Simulation summary

At the DFT-HSE06 level, the Ca_Hf-Nb_Hf associate in m-HfO₂ (charge -2, spin 1/2, about C1 symmetry, nucleus: Ca with 7 O at 2.21 to 2.41 Å, part of the defect, 3.26 Å from the atom with the most spin) (remark: the isotropic part lacks core polarization) shows a Ca-43 hyperfine principal value with the smallest modulus of -0.34 MHz, a middle principal ⁴³Ca hyperfine interaction constant by absolute value of -0.37 MHz and a ⁴³Ca hyperfine tensor eigenvalue of largest absolute value of -0.82 MHz.
At the HSE06-D3(BJ)//r2SCAN+rVV10 level, the etch step H2O2(g) → H2O (near the surface, with no covalent bond to it) + O (on the site's own Si and its neighbour H), with the surface's Si-H parted (the first reaction of H2O2 near the Si-Si back bond of (*Si)(*SiH)2SiH) on (110) surface of silicon with every outermost atom terminated by a single hydrogen atom (1.25 nm² surface cell) (remark: r2SCAN+rVV10 missed its lab check on barriers; another bond may react more easily) shows an intrinsic activation barrier (referenced to the adsorbed reactants) of 1.21 eV, a ΔE‡ measured from the separated reactants of 1.03 eV, an activation energy of the reverse reaction of 5.46 eV and an effective barrier (largest energy rise from an earlier to a later state along the pathway) of 1.21 eV.